First-principles data

At the DFT-PBEsol level, substitutional Br on the Cl site in a sheet of scandium oxide chloride (1 out of 8) shows a CBM depth below vacuum of 4.00 eV. At the DFT-PBEsol level, Ca1 Hg2 (P6/mmm) shows a volume of 24.4 Å³ per atom. According to mBEEF, Zn substituting for In (next to 3 In and 6 La) in La3Co2In4 (P3) (1 in 12) (remark: doubtful: it includes the strain energy of another functional's geometry) has a substitutional energy of 0.25 eV. According to DFT-r2SCAN, Ca3 Cu7 Mg1 Zn1 (R3m) has a theoretical density of 5.383 g/cm³, a mean nearest-neighbour distance of 2.675 Å, an a of 5.264 Å, a cell length c of 25.25 Å, an average nearest-neighbor distance around Zn (CN = 6) of 2.590 Å and an average nearest-neighbor distance around Mg (CN = 6) of 2.624 Å. At the DFT-PBEsol level, the (111) face of Cr1 Mo1 (Fd-3m) (13.8 Å thick) shows a surface formation energy of 3.37 J/m². At the r2SCAN+D3(BJ) level, Pt5Se9Te (Cm) shows a mean interlayer spacing ⟨d⟩ of 5.210 Å. At the DFT-HSE06 level, Al2SiGeO6 (P31m) shows a θD from the mean sound velocity of 714.9 K. At the PET-OMAD-S (machine-learned potential) level, Ca3PClIBr (Pmmm) shows a G_VRH of 24.45 GPa, a Hill-averaged Young's modulus of 60.31 GPa, an ω_max(Γ) of the simulation cell of 259.5 1/cm, a VRH Poisson's ratio of 0.233, a longitudinal sound velocity vl (polycrystalline) of 4.644 km s⁻¹ and a transverse elastic wave velocity in the polycrystal of 2.740 km s⁻¹. At the r2SCAN+SOC level, substitutional Hf on the Ti site in Al5 Ni1 Ti1 (R3m) (1 out of 4) shows a substitutional energy of 0.33 eV. At the rev-vdW-DF2 level, the (100) face of In5 Pt1 (I4/mcm) (3.5 Å thick) shows a vacuum work function of 4.16 eV. At the DFT-HSE06 level, a neutral Po monovacancy in zinc-blende ZnPo (32-site supercell, μ_Po at the Po-rich limit) (remark: doubtful: it includes the strain energy of another functional's geometry) shows an E_f of 3.39 eV. At the DFT-HSE06 level, substitutional Se on the S site (next to 5 Cd and 1 Sn) in Cd3 S4 Sn1 (P4/mmm) (1 out of 16) shows a substitutional energy of 0.06 eV. At the DFT-HSE06 level, a neutral Au monovacancy (site 2 of 3) in Au5 Cu6 Ni1 (Cmmm) (calculated in a cell of 36 atoms) shows a near-Fermi-level density of states (DOS, window half-width ≈ 0.4 eV) of 0.233 states/eV per atom. At the DFT-PBEsol level, Li1 O6 Ru2 Sc1 (Pmc2_1) shows a volume of 9.9 Å³ per atom. According to DFT-PBEsol, the (010) face of Cl1 Cs1 H1 O1 Rb1 (Cm) (12.9 Å thick) has a surface formation energy of 0.32 J/m². At the DFT-r2SCAN level, Co10 Ir3 Rh3 (C2) shows a magnetic moment per atom of 1.58 μ_B/atom. At the DFT-r2SCAN level, substitutional In on the Pd site in B1 Pd4 Pt2 (Fddd) (1 out of 16) shows a substitutional energy of -1.22 eV. At the DFT-PBEsol level, a neutral Cd-on-Si antisite defect in thenardite-type cadmium orthosilicate (calculated in a cell of 28 atoms) shows a calculated largest gap near EF of 1.048 eV and a calculated energy separation between the highest filled and lowest empty states of 0.000 eV. At the HISS level, substitutional Ti on the P site in O8 P2 Sn1 Sr1 (C2/m) (1 out of 6) shows a calculated energy separation between the highest filled and lowest empty states of 3.792 eV, a total spin magnetic moment of the cell of 1 μB and a largest local magnetic moment (spin contribution) of 0.826 μB. At the DFT-PBEsol level, the (11-20) surface of ZrNbAlC (P-6m2) (4.8 Å film) shows a near-Fermi-level density of states (DOS, window half-width ≈ 0.2 eV) of 0.646 states/eV per atom. At the PET-OMat-S+D3(BJ) (machine-learned potential) level, a sheet of BiSbS2I2 (Pmn21) (1 layer) shows a formation energy per atom of -0.50 eV/atom. According to DFT-PBEsol, the (10-11) face of Cu2 V1 (P6/mmm) (10.0 Å thick) has a vacuum work function of 4.66 eV. According to DFT-r2SCAN, Mo2 Nb1 O10 V1 (P4mm) has an a of 6.860 Å and a cell length c of 4.063 Å. At the BEEF-vdW level, Nb6Al7 (R-3m) shows a near-Fermi-level density of states (DOS, window half-width ≈ 0.4 eV) of 0.608 states/eV per atom.